{"formula": "an isolated pair of neutral Ne and Ag atoms", "case": "lowest electronic state found, relative to the separate atoms", "xc": "scalar-relativistic MP2", "remark": "not checked against measurements", "interaction energy (1.8 Å apart) [eV]": 2.475, "interaction energy (2 Å apart) [eV]": 1.176, "interaction energy (2.2 Å apart) [eV]": 0.590, "interaction energy (2.4 Å apart) [eV]": 0.306, "interaction energy (2.6 Å apart) [eV]": 0.160, "interaction energy (2.8 Å apart) [eV]": 0.082}
{"formula": "Si + Zn system (two neutral atoms in free space)", "case": "lowest state found, referenced to the free atoms", "xc": "scalar-relativistic LDA", "remark": "not checked against measurements", "interaction energy (0.2 Å apart) [eV]": 8002.8, "interaction energy (0.25 Å apart) [eV]": 5024.9, "interaction energy (0.3 Å apart) [eV]": 3282.3, "interaction energy (0.35 Å apart) [eV]": 2215.6, "interaction energy (0.4 Å apart) [eV]": 1537.6, "interaction energy (0.45 Å apart) [eV]": 1101.2}
{"formula": "an isolated pair of neutral Si and Ge atoms", "case": "lowest electronic state found, relative to the separate atoms", "xc": "scalar-relativistic CCSD(T)", "remark": "not checked against measurements", "interaction energy (0.2 Å apart) [eV]": 8531.3, "interaction energy (0.25 Å apart) [eV]": 5341.1, "interaction energy (0.3 Å apart) [eV]": 3484.6, "interaction energy (0.35 Å apart) [eV]": 2348.6, "interaction energy (0.4 Å apart) [eV]": 1642.3, "interaction energy (0.45 Å apart) [eV]": 1190.3}
{"formula": "Kr + Ir system (two neutral atoms in free space)", "case": "lowest state found, referenced to the free atoms", "xc": "scalar-relativistic Hartree-Fock", "remark": "not checked against measurements; lacks spin-orbit coupling, which matters here", "interaction energy (1.8 Å apart) [eV]": 8.708, "interaction energy (2 Å apart) [eV]": 4.471, "interaction energy (2.2 Å apart) [eV]": 2.496, "interaction energy (2.4 Å apart) [eV]": 1.413, "interaction energy (2.6 Å apart) [eV]": 0.899, "interaction energy (2.8 Å apart) [eV]": 0.636}
{"formula": "Ru + Sb system (two neutral atoms in free space)", "case": "lowest state found, referenced to the free atoms", "xc": "scalar-relativistic LDA", "remark": "not checked against measurements", "interaction energy (0.8 Å apart) [eV]": 616.5, "interaction energy (0.9 Å apart) [eV]": 385.5, "interaction energy (1 Å apart) [eV]": 248.0, "interaction energy (1.1 Å apart) [eV]": 161.0, "interaction energy (1.2 Å apart) [eV]": 104.3, "interaction energy (1.3 Å apart) [eV]": 66.68}
{"formula": "Mg + Hg system (two neutral atoms in free space)", "case": "lowest state found, referenced to the free atoms", "xc": "scalar-relativistic r2SCAN", "remark": "not checked against measurements", "interaction energy (2 Å apart) [eV]": 2.807, "interaction energy (2.2 Å apart) [eV]": 1.306, "interaction energy (2.4 Å apart) [eV]": 0.551, "interaction energy (2.6 Å apart) [eV]": 0.179, "interaction energy (2.8 Å apart) [eV]": 0.004, "interaction energy (3 Å apart) [eV]": -0.070}
{"formula": "Be + Fe system (two neutral atoms in free space)", "case": "lowest state found, referenced to the free atoms", "xc": "scalar-relativistic MP2", "remark": "not checked against measurements", "interaction energy (0.8 Å apart) [eV]": 43.49, "interaction energy (0.9 Å apart) [eV]": 25.85, "interaction energy (1 Å apart) [eV]": 15.71, "interaction energy (1.1 Å apart) [eV]": 10.15, "interaction energy (1.2 Å apart) [eV]": 6.523, "interaction energy (1.3 Å apart) [eV]": 3.776}
{"formula": "an isolated pair of neutral Ga and Ta atoms", "case": "lowest electronic state found, relative to the separate atoms", "xc": "scalar-relativistic MP2", "remark": "not checked against measurements; lacks spin-orbit coupling, which matters here", "interaction energy (1 Å apart) [eV]": 166.1, "interaction energy (1.1 Å apart) [eV]": 104.5, "interaction energy (1.2 Å apart) [eV]": 66.50, "interaction energy (1.3 Å apart) [eV]": 42.83, "interaction energy (1.4 Å apart) [eV]": 27.58, "interaction energy (1.5 Å apart) [eV]": 17.68}
{"formula": "Br + Te system (two neutral atoms in free space)", "case": "lowest state found, referenced to the free atoms", "xc": "scalar-relativistic PBE0", "remark": "not checked against measurements", "interaction energy (0.7 Å apart) [eV]": 908.9, "interaction energy (0.8 Å apart) [eV]": 553.0, "interaction energy (0.9 Å apart) [eV]": 342.2, "interaction energy (1 Å apart) [eV]": 219.4, "interaction energy (1.1 Å apart) [eV]": 145.0, "interaction energy (1.2 Å apart) [eV]": 97.53}
{"formula": "B + Se system (two neutral atoms in free space)", "case": "lowest state found, referenced to the free atoms", "xc": "scalar-relativistic ωB97M-V", "remark": "not checked against measurements", "interaction energy (0.1 Å apart) [eV]": 11782.1, "interaction energy (0.125 Å apart) [eV]": 8150.2, "interaction energy (0.15 Å apart) [eV]": 5881.2, "interaction energy (0.2 Å apart) [eV]": 3350.3, "interaction energy (0.25 Å apart) [eV]": 2106.1, "interaction energy (0.3 Å apart) [eV]": 1431.2}
{"formula": "Nb + Cd system (two neutral atoms in free space)", "case": "lowest state found, referenced to the free atoms", "xc": "scalar-relativistic LDA", "remark": "not checked against measurements", "interaction energy (0.7 Å apart) [eV]": 962.1, "interaction energy (0.8 Å apart) [eV]": 565.9, "interaction energy (0.9 Å apart) [eV]": 341.2, "interaction energy (1 Å apart) [eV]": 213.1, "interaction energy (1.1 Å apart) [eV]": 137.2, "interaction energy (1.2 Å apart) [eV]": 90.21}
{"formula": "Cl + Sr system (two neutral atoms in free space)", "case": "lowest state found, referenced to the free atoms", "xc": "scalar-relativistic CCSD(T)", "remark": "not checked against measurements", "interaction energy (0.7 Å apart) [eV]": 446.1, "interaction energy (0.8 Å apart) [eV]": 294.5, "interaction energy (0.9 Å apart) [eV]": 197.5, "interaction energy (1 Å apart) [eV]": 131.7, "interaction energy (1.1 Å apart) [eV]": 88.30, "interaction energy (1.2 Å apart) [eV]": 60.19}